Simulation summary

* Ba4CuO4 (space group Cmcm): r²SCAN density ρ 6.16 g/cm³, energy relative to competing phases 47 meV atom⁻¹, atomisation energy per atom 5.01 eV/atom, D(EF) 0.04 per eV per atom
* Ni₂Ga₂O₅ (space group C2): r²SCAN+U density ρ 6.29 g/cm³, energy relative to competing phases 29 meV atom⁻¹
* α-magnesium pyrophosphate (space group P2₁/c): r²SCAN density ρ 3.09 g/cm³, energy relative to competing phases -24 meV atom⁻¹, atomisation energy per atom 5.51 eV/atom; vs lab value: density 3.06 g/cm³ (monoclinic)
* calcium manganite (space group Pnma): r²SCAN density ρ 4.64 g/cm³, energy relative to competing phases 5 meV atom⁻¹, atomisation energy per atom 5.39 eV/atom
* Cs₄Li₂Cu₄NiAlF₂₄ (space group P2/m): r²SCAN+U density ρ 4.35 g/cm³
* Ca₂Cu₅N₃ (space group Pmm2): r²SCAN density ρ 4.94 g/cm³, energy relative to competing phases 47 meV atom⁻¹, atomisation energy per atom 4.15 eV/atom, D(EF) 0.12 per eV per atom
* Ag4P3 (space group P1): r²SCAN+rVV10 density ρ 6.88 g/cm³, energy relative to competing phases 34 meV atom⁻¹, atomisation energy per atom 3.32 eV/atom, D(EF) 0.11 per eV per atom
* La4CuIn12 (space group Im-3m): r²SCAN density ρ 7.52 g/cm³, energy relative to competing phases 15 meV atom⁻¹, atomisation energy per atom 3.39 eV/atom, D(EF) 0.42 per eV per atom
* ScB₂C₂ (space group Pbam): r²SCAN density ρ 3.26 g/cm³, energy relative to competing phases 4 meV atom⁻¹, atomisation energy per atom 6.87 eV/atom, D(EF) 0.18 per eV per atom; vs lab value: density 3.35 g/cm³ (from unit cell)
* ZnPdScF₇ (space group Pmmm): r²SCAN density ρ 4.09 g/cm³, energy relative to competing phases 222 meV atom⁻¹, atomisation energy per atom 4.26 eV/atom
* InTaF3 (space group P-1): r²SCAN density ρ 6.53 g/cm³, energy relative to competing phases 43 meV atom⁻¹, atomisation energy per atom 5.06 eV/atom, D(EF) 0.09 per eV per atom
* Y2MgMoO6 (space group Pmmn): r²SCAN+U density ρ 4.96 g/cm³, energy relative to competing phases 100 meV atom⁻¹
* Y₂PdGe₃ (space group P6/mmm): r²SCAN density ρ 6.74 g/cm³, energy relative to competing phases 7 meV atom⁻¹, atomisation energy per atom 4.88 eV/atom, D(EF) 0.33 per eV per atom
* BaPdSc₂O₆ (space group P-31m): r²SCAN density ρ 4.48 g/cm³, atomisation energy per atom 5.83 eV/atom
* Lu₃Be₂Si₃ (space group Cmcm): GGA-PBEsol density ρ 7.76 g/cm³, D(EF) 0.41 per eV per atom
* Ca3TiOS4 (space group Pnnm): r²SCAN density ρ 2.81 g/cm³, energy relative to competing phases 147 meV atom⁻¹, atomisation energy per atom 5.14 eV/atom
* Li₂CuAsS₄ (space group I-4): r²SCAN density ρ 2.97 g/cm³, energy relative to competing phases 8 meV atom⁻¹, atomisation energy per atom 3.45 eV/atom
* VPd5Se (space group P4/mmm): r²SCAN density ρ 9.83 g/cm³, energy relative to competing phases 73 meV atom⁻¹, atomisation energy per atom 4.21 eV/atom, D(EF) 0.47 per eV per atom
* BaMn₂P₂ (space group I4/mmm): r²SCAN density ρ 4.82 g/cm³, energy relative to competing phases -225 meV atom⁻¹, atomisation energy per atom 4.10 eV/atom
* Al₂IrO₆ (space group P-31m): r²SCAN density ρ 6.85 g/cm³, energy relative to competing phases 93 meV atom⁻¹, atomisation energy per atom 5.56 eV/atom
* Ba₃Ti₂O₇ (space group Fmm2): r²SCAN density ρ 5.96 g/cm³, energy relative to competing phases 5 meV atom⁻¹, atomisation energy per atom 6.28 eV/atom
* niobium phosphide (space group I4₁md): r²SCAN density ρ 6.44 g/cm³, atomisation energy per atom 6.02 eV/atom, D(EF) 0.054 per eV per atom; vs lab value: density 6.5 g/cm³ (tetragonal, 298 K)
* AuZn (space group P2₁3): r²SCAN density ρ 13.72 g/cm³, energy relative to competing phases -29 meV atom⁻¹, atomisation energy per atom 2.68 eV/atom, D(EF) 0.27 per eV per atom
* Ag₃PtSbTe₄ (space group P2₁), no spin: r²SCAN+rVV10 density ρ 8.49 g/cm³, atomisation energy per atom 3.33 eV/atom, D(EF) 0.207 per eV per atom
* Bi₄TeS₅ (space group R3m): r²SCAN+rVV10 density ρ 6.79 g/cm³, energy relative to competing phases 32 meV atom⁻¹, atomisation energy per atom 3.20 eV/atom
* Zn5Co2O8 (space group R3m): r²SCAN+U density ρ 5.67 g/cm³, energy relative to competing phases 127 meV atom⁻¹
* Ga7Ge2 (space group I4/mmm): r²SCAN density ρ 5.86 g/cm³, energy relative to competing phases 164 meV atom⁻¹, atomisation energy per atom 2.91 eV/atom, D(EF) 0.32 per eV per atom
* Mn₃Ir (space group I4/mmm): r²SCAN density ρ 10.63 g/cm³, energy relative to competing phases 17 meV atom⁻¹, atomisation energy per atom 4.55 eV/atom, D(EF) 0.57 per eV per atom; vs lab value: Mn3Ir (L12 (AuCu3 type), Pm-3m): density 11070 kg/m³, or 11.07 g/cm³
* AuVCl₆ (space group P-1): r²SCAN+U+rVV10 density ρ 3.79 g/cm³, energy relative to competing phases 22 meV atom⁻¹
* YNiRuIrPdZn (space group Cm): r²SCAN density ρ 11.04 g/cm³, energy relative to competing phases 70 meV atom⁻¹, atomisation energy per atom 5.10 eV/atom, D(EF) 0.56 per eV per atom
* In₂WN₄ (space group Pnma): r²SCAN density ρ 8.05 g/cm³, atomisation energy per atom 4.68 eV/atom
* IrTeF₇ (space group P-1): r²SCAN+rVV10 density ρ 5.55 g/cm³, energy relative to competing phases 48 meV atom⁻¹, atomisation energy per atom 3.72 eV/atom